Task: estimate the HSE12 result for the (11-20) surface of CoPt2Pd (space group R-3m) (6.8 Å film).
Answer: vacuum work function 4.78 eV

Q: What does r²SCAN+rVV10 give for Ca₂SrBaSb₂O (space group I4mm, #107)?
A: The harmonic mean of the directional hole effective masses is 0.254 m0.